Calculated properties

Na2Cu2SeTe (P-6m2) / PET-MAD-S 1.6 (machine-learned potential) / Voigt–Reuss–Hill shear modulus 22.19 GPa / Hill-averaged Young's modulus 56.39 GPa / c11 117.4 GPa / c12 50.23 GPa / c13 13.95 GPa / c33 41.89 GPa
Zr5TaPd2Zn4 (I4/mmm) / DFT-PBEsol (remark: doubtful: the cell and its end members may not have kept one structure) / mixing enthalpy with respect to P4/mmm Zr3PdZn2 and P4/mmm Ta3PdZn2 4.789 meV per atom
enargite-type copper(I) tetrathiophosphate / DFT (r2SCAN) (remark: without LO-TO splitting) / top zone-centre optical mode 497 cm^-1; vs experiment: highest zone-centre phonon 539 cm⁻¹ (298 K, A' mode, IR and Raman)
RbPbTlBr6 (P312), +1.5% biaxial strain in the (11-20) plane / PBEsol+D3 (remark: doubtful: it relaxed to a cell whose proportions differ from the given one's by over 8%) / calculated band gap Eg 0.78 eV
Cu3Al3SiSe8 (P-4) / DFT (r2SCAN) / harmonic average of the effective mass of holes over crystal directions 0.666 m_e
Sr2CoAuP (P4/mmm) / hybrid DFT (HSE06) (remark: without LO-TO splitting) / top zone-centre optical mode 606 cm^-1
MgCd2ZnTe4 (R3m) / MACE-MPA-0 (machine-learned potential) / bulk modulus K 36 GPa
SrTi2Ir3 (P4/mmm), on the lattice of LaTi2Ir3 / hybrid DFT (HSE06) (remark: without LO-TO splitting) / top zone-centre optical mode 358 cm^-1
Sc3N2S (Immm) / DFT (r2SCAN) / volumetric mass density 4.014 g/cm³ / mean NN distance 2.245 angstrom / a 3.285 angstrom / unit-cell parameter b 4.859 angstrom / lattice constant c 10.10 angstrom / avg. NN distance at the N site (6 neighbors) 2.322 angstrom
H (hydrogen) (Pa-3) / HSE06+D3 (remark: doubtful: the pseudopotential, basis or grid may have caused an error) / volumetric mass density 0.158 g/cm³; vs experiment: H2 (hexagonal, P63/mmc): density 0.089 g/cm³
TiNbAl2 (Pmn2_1) / r2SCAN-L / volume per atom 16.3 A^3/atom
CsPN2 (Fd-3m) / DFT (LDA) / calculated band gap Eg 2.97 eV
La4Cr4SeS (C2/m) / hybrid DFT (HSE06) (remark: not the ground state; doubtful) / E_f 0.01 eV/atom
Ir5Pt (P4/mmm) / DFT-PBEsol / density of states N(E) averaged over approximately EF ± 0.4 eV 1.035 states/eV per atom
B2 CoFe (Pm-3m), -1% biaxial strain in the (111) plane / hybrid DFT (HSE06) / lowest optical phonon frequency at Γ (imaginary shown as negative) 273.8 cm^-1
WMo (Fd-3m) / LDA (VWN) (remark: doubtful) / Fermi velocity averaged over the Fermi surface 4.759 10⁵ m/s
Sc2ZnAl3 (R-3m) / rSCAN / calculated band gap Eg 0.00 eV
fergusonite LaNbO4 (C2/c) / SevenNet-0 (machine-learned potential) (remark: doubtful) / E_f -3.14 eV/atom
InSnF5 (Immm) / DFT (r2SCAN) / volumetric mass density 3.798 g/cm³ / mean NN distance 2.056 angstrom / a 4.121 angstrom / unit-cell parameter b 7.670 angstrom / lattice constant c 9.089 angstrom / avg. NN distance at the Sn site (6 neighbors) 1.985 angstrom
BeCd6SeTe6 (R3m) / hybrid DFT (HSE06) / volume per atom 32.7 A^3/atom
TlCdRhBr6 (P312) / DFT-PBEsol / lowest optical phonon frequency at Γ (imaginary shown as negative) 17.08 cm^-1 / ε∞ (isotropic average) 5.363 / orientationally averaged refractive index in the long-wavelength limit 2.316
rock-salt MgSe (Fm-3m), +3.6% shear strain between [110] and [001] / SCAN+rVV10 / energy relative to the unstrained structure 4.068 meV per atom / shearing stress (τ) 1.783 GPa
Au2AgZn (P4/mmm), at 9 GPa / HISS (remark: without LO-TO splitting) / top zone-centre optical mode 195 cm^-1
ZrMo2N3 (P-6m2) / WC / E_f -1.02 eV/atom